Simulation summary

Task: estimate the PBE result for the (11-20) surface of LaI [P63/mmc] (8.0 Å film).
Answer: surface energy 0.5 J/m²